Simulation summary

Compound & Space group & System & Functional & Remark & Result \\
\hline
barium fluoride (BaF$_{2}$) & Fm$\bar{3}$m & fluorite phase, (001)[100] shear deformation with the remaining strain components free to relax & RPBE & - & true shear stress (at 21% shear strain) 3.81 GPa; true shear stress (at 24.5% shear strain) 4.29 GPa; true shear stress (at 28% shear strain) 4.66 GPa \\
aluminum phosphide (AlP) & F$\bar{4}$3m & shear plane (111), shear direction [1$\bar{1}$0], remaining stresses zero & RPBE & - & true shear stress (at 21% shear strain) 6.54 GPa; true shear stress (at 24.5% shear strain) 7.15 GPa; true shear stress (at 28% shear strain) 7.59 GPa; true shear stress (at 31.5% shear strain) 7.73 GPa; true shear stress (at 35% shear strain) 7.61 GPa; true shear stress (at 38.5% shear strain) 7.09 GPa \\
IrAl$_{3}$ & P6$_{3}$/mmc & Na$_{3}$As-type crystal, [$\bar{1}$2$\bar{1}$0] shear loading on (0001), cell otherwise free to relax & DFT (r2SCAN) & - & true shear stress (at 1.4% shear strain) 0.83 GPa; true shear stress (at 3.5% shear strain) 2.07 GPa; true shear stress (at 7% shear strain) 4.07 GPa; true shear stress (at 10.5% shear strain) 6.00 GPa; true shear stress (at 14% shear strain) 7.88 GPa; true shear stress (at 17.5% shear strain) 9.46 GPa \\
yttrium oxide (Y$_{2}$O$_{3}$) & Ia$\bar{3}$ & bixbyite (Ia-3), shear system (011)[100] with the other five stress components relaxed & DFT (r2SCAN) & - & true shear stress (at 21% shear strain) 13.7 GPa; true shear stress (at 22.8% shear strain) 14.1 GPa; true shear stress (at 24.5% shear strain) 13.9 GPa \\
niobium nitride (NbN) & Fm$\bar{3}$m & sheared along [1$\bar{1}$0] on the (110) plane with hydrostatic pressure held at 4 GPa, remaining stresses relaxed, stress and strain referenced to the hydrostatically compressed crystal & DFT (r2SCAN) & in r2SCAN the structure is unstable, or nearly so, even before it's strained & true shear stress (at 21% shear strain) 27.2 GPa \\
nickel monoaluminide (NiAl) & Pm$\bar{3}$m & shear plane (110), shear direction [1$\bar{1}$0], remaining stresses zero & RPBE & - & true shear stress (at 1.4% shear strain) 0.47 GPa; true shear stress (at 3.5% shear strain) 1.14 GPa; true shear stress (at 7% shear strain) 2.17 GPa; true shear stress (at 10.5% shear strain) 3.07 GPa; true shear stress (at 14% shear strain) 3.89 GPa; true shear stress (at 17.5% shear strain) 4.66 GPa \\
tungsten (W) & Pm$\bar{3}$n & A15 phase, pure shear stress on the (001) plane in the [110] direction & DFT (r2SCAN) & - & true shear stress (at 21% shear strain) 19.5 GPa; true shear stress (at 24.5% shear strain) 21.0 GPa \\
aluminum nitride (AlN) & P6$_{3}$mc & ordered alloy with B substituting for 1 of 8 Al atoms, wurtzite phase, neutral Al$_{7}$BN$_{8}$ cell with P3m1 symmetry, sheared on the (10$\bar{1}$0) plane in the [$\bar{1}$2$\bar{1}$0] direction, all other stresses relaxed to zero & RPBE & the structure may change to another form before the highest stress & true shear stress (at 24.4% shear strain) 13.9 GPa; true shear stress (at 25.2% shear strain) 12.1 GPa; true shear stress (at 27% shear strain) 5.49 GPa \\
platinum dialuminide (PtAl$_{2}$) & Fm$\bar{3}$m & fluorite phase, (110)[1$\bar{1}$0] shear deformation with the remaining strain components free to relax & DFT (PBEsol) & - & true shear stress (at 1.4% shear strain) 0.48 GPa; true shear stress (at 3.5% shear strain) 1.19 GPa; true shear stress (at 7% shear strain) 2.40 GPa; true shear stress (at 10.5% shear strain) 3.66 GPa \\
cobalt monosilicide (CoSi) & P2$_{1}$3 & B20 structure, relaxed shear on (001) along [110] & DFT (r2SCAN) & - & true shear stress (at 1.4% shear strain) 1.90 GPa; true shear stress (at 3.5% shear strain) 4.71 GPa; true shear stress (at 7% shear strain) 9.26 GPa; true shear stress (at 10.5% shear strain) 13.5 GPa; true shear stress (at 14% shear strain) 17.2 GPa; true shear stress (at 17.5% shear strain) 20.3 GPa \\
iridium monosilicide (IrSi) & Pnma & MnP-type phase, lattice parameters b < a < c, shear deformation in the (001)[010] system with relaxation of the other stresses & DFT (PBEsol) & - & true shear stress (at 12.1% shear strain) 13.1 GPa; true shear stress (at 13% shear strain) 12.6 GPa; true shear stress (at 14% shear strain) 12.1 GPa; true shear stress (at 17.5% shear strain) 11.5 GPa \\
gallium arsenide (GaAs) & F$\bar{4}$3m & ordered alloy with Cd substituting for 1 of 8 Ga atoms, charge-neutral Ga$_{7}$CdAs$_{8}$ cell with F$\bar{4}$3m symmetry, sheared on the (111) plane in the [11$\bar{2}$] direction, remaining stresses relaxed to zero & DFT (r2SCAN) & - & true shear stress (at 1.4% shear strain) 0.35 GPa; true shear stress (at 3.5% shear strain) 0.85 GPa; true shear stress (at 7% shear strain) 1.68 GPa; true shear stress (at 10.5% shear strain) 2.49 GPa; true shear stress (at 14% shear strain) 3.20 GPa; true shear stress (at 17.5% shear strain) 3.83 GPa \\
aluminum arsenide (AlAs) & F$\bar{4}$3m & sheared along [11$\bar{2}$] on the (111) plane with hydrostatic pressure held at 8 GPa, remaining stresses relaxed, stress and strain referenced to the hydrostatically compressed crystal & DFT (r2SCAN) & - & true shear stress (at 21% shear strain) 4.33 GPa; true shear stress (at 24.5% shear strain) 4.62 GPa; true shear stress (at 28% shear strain) 4.86 GPa; true shear stress (at 31.5% shear strain) 4.94 GPa; true shear stress (at 35% shear strain) 4.94 GPa; true shear stress (at 38.5% shear strain) 4.85 GPa \\
HfS2 & P-3m1 & 1T polytype, in shear on (0001) along [-1100], other stresses relaxed & rev-vdW-DF2 & the indices depend on the axes' setting, which may be turned 180° about c from the usual one & true shear stress (at 14% shear strain) 0.89 GPa; true shear stress (at 17.5% shear strain) 0.77 GPa \\
copper dialuminide (CuAl$_{2}$) & I4/mcm & C16 phase, pure shear stress on the (110) plane in the [001] direction & DFT (PBEsol) & - & true shear stress (at 1.4% shear strain) 0.53 GPa; true shear stress (at 3.5% shear strain) 1.20 GPa; true shear stress (at 7% shear strain) 2.02 GPa; true shear stress (at 10.5% shear strain) 2.82 GPa; true shear stress (at 14% shear strain) 4.50 GPa; true shear stress (at 17.5% shear strain) 5.93 GPa \\
indium arsenide (InAs) & F$\bar{4}$3m & shear plane (111), shear direction [$\bar{1}$$\bar{1}$2], remaining stresses zero & DFT (PBEsol) & - & true shear stress (at 1.4% shear strain) 0.30 GPa; true shear stress (at 3.5% shear strain) 0.77 GPa; true shear stress (at 7% shear strain) 1.61 GPa; true shear stress (at 10.5% shear strain) 2.51 GPa; true shear stress (at 14% shear strain) 3.39 GPa; true shear stress (at 17.5% shear strain) 4.24 GPa \\
zinc oxide (ZnO) & P6$_{3}$mc & hexagonal wurtzite, (0001)[1$\bar{1}$00] shear superimposed on a constant hydrostatic tensile preload of 2 GPa, other stresses relaxed, stress and strain zeroed after preloading & DFT (PBEsol) & - & true shear stress (at 1.4% shear strain) 0.53 GPa; true shear stress (at 3.5% shear strain) 1.31 GPa; true shear stress (at 7% shear strain) 2.59 GPa; true shear stress (at 10.5% shear strain) 3.80 GPa; true shear stress (at 14% shear strain) 4.93 GPa; true shear stress (at 17.5% shear strain) 5.94 GPa \\
dinickel silicide (Ni$_{2}$Si) & Pnma & Co$_{2}$Si-type phase, lattice parameters b < a < c, shear deformation in the (101)[010] system with relaxation of the other stresses & DFT (r2SCAN) & - & true shear stress (at 1.4% shear strain) 1.06 GPa; true shear stress (at 3.5% shear strain) 2.68 GPa; true shear stress (at 7% shear strain) 5.24 GPa; true shear stress (at 10.5% shear strain) 7.36 GPa; true shear stress (at 14% shear strain) 8.74 GPa; true shear stress (at 17.5% shear strain) 9.51 GPa \\
TaSi2 & P6222 & C40 structure, in shear on (11-20) along [0001], other stresses relaxed & DFT (PBEsol) & - & true shear stress (at 1.4% shear strain) 1.97 GPa; true shear stress (at 3.5% shear strain) 4.90 GPa; true shear stress (at 7% shear strain) 9.66 GPa; true shear stress (at 10.5% shear strain) 14.1 GPa; true shear stress (at 14% shear strain) 17.9 GPa; true shear stress (at 17.5% shear strain) 20.7 GPa \\
silver (Ag) & Fm$\bar{3}$m & shear plane (001), shear direction [110], remaining stresses zero & DFT (PBEsol) & - & true shear stress (at 1.4% shear strain) 0.71 GPa; true shear stress (at 3.5% shear strain) 1.75 GPa; true shear stress (at 7% shear strain) 3.31 GPa; true shear stress (at 10.5% shear strain) 4.43 GPa \\
CdSe & P63mc & wurtzite structure, in shear on (0001) along [1-100], other stresses relaxed & DFT (r2SCAN) & - & true shear stress (at 1.4% shear strain) 0.18 GPa; true shear stress (at 3.5% shear strain) 0.45 GPa; true shear stress (at 7% shear strain) 0.88 GPa; true shear stress (at 10.5% shear strain) 1.28 GPa; true shear stress (at 14% shear strain) 1.62 GPa; true shear stress (at 17.5% shear strain) 1.90 GPa \\
germanium (Ge) & Fd$\bar{3}$m & ordered alloy with Se substituting for 1 of 16 Ge atoms, charge-neutral Ge$_{15}$Se cell with F$\bar{4}$3m symmetry, sheared on the (111) plane in the [11$\bar{2}$] direction, remaining stresses relaxed to zero & DFT (r2SCAN) & - & true shear stress (at 1.4% shear strain) 0.35 GPa; true shear stress (at 3.5% shear strain) 0.80 GPa; true shear stress (at 7% shear strain) 1.34 GPa; true shear stress (at 10.5% shear strain) 1.86 GPa; true shear stress (at 14% shear strain) 2.36 GPa; true shear stress (at 17.5% shear strain) 2.86 GPa \\
boron arsenide (BAs) & F$\bar{4}$3m & sheared along [11$\bar{2}$] on the (111) plane with hydrostatic pressure held at 4 GPa, remaining stresses relaxed, stress and strain referenced to the hydrostatically compressed crystal & DFT (PBEsol) & - & true shear stress (at 42% shear strain) 18.4 GPa; true shear stress (at 45.5% shear strain) 18.6 GPa; true shear stress (at 49% shear strain) 18.5 GPa; true shear stress (at 52.5% shear strain) 18.4 GPa; true shear stress (at 56% shear strain) 17.8 GPa \\
Cu$_{3}$Sn & Pmmn & D0a, b < c < a, (010)[100] shear, other stress components relaxed & DFT (PBEsol) & - & true shear stress (at 19.2% shear strain) 5.59 GPa; true shear stress (at 21% shear strain) 5.33 GPa \\
tungsten carbide (WC) & P$\bar{6}$m2 & WC-type crystal, [2$\bar{1}$$\bar{1}$0] shear loading on (0001), cell otherwise free to relax & RPBE & - & true shear stress (at 1.4% shear strain) 4.08 GPa; true shear stress (at 3.5% shear strain) 10.1 GPa; true shear stress (at 7% shear strain) 19.7 GPa; true shear stress (at 10.5% shear strain) 28.1 GPa; true shear stress (at 14% shear strain) 34.7 GPa \\
pentamolybdenum trisilicide (Mo$_{5}$Si$_{3}$) & I4/mcm & W$_{5}$Si$_{3}$-type crystal, [1$\bar{1}$1] shear loading on (110), cell otherwise free to relax & DFT (PBEsol) & - & true shear stress (at 1.4% shear strain) 1.91 GPa; true shear stress (at 3.5% shear strain) 4.73 GPa; true shear stress (at 7% shear strain) 9.12 GPa; true shear stress (at 10.5% shear strain) 12.9 GPa; true shear stress (at 14% shear strain) 15.7 GPa; true shear stress (at 17.5% shear strain) 17.7 GPa \\
tin dioxide (SnO$_{2}$) & P4$_{2}$/mnm & rutile-type lattice, shear plane (001), shear direction [010], with relaxation of all other stresses & RPBE & - & true shear stress (at 38.5% shear strain) 21.8 GPa \\
ZnTe & F-43m & in shear on (111) along [1-10], other stresses relaxed & DFT (r2SCAN) & - & true shear stress (at 21% shear strain) 3.30 GPa; true shear stress (at 24.5% shear strain) 3.59 GPa; true shear stress (at 28% shear strain) 3.81 GPa; true shear stress (at 31.5% shear strain) 4.00 GPa; true shear stress (at 35% shear strain) 4.14 GPa; true shear stress (at 38.5% shear strain) 4.23 GPa \\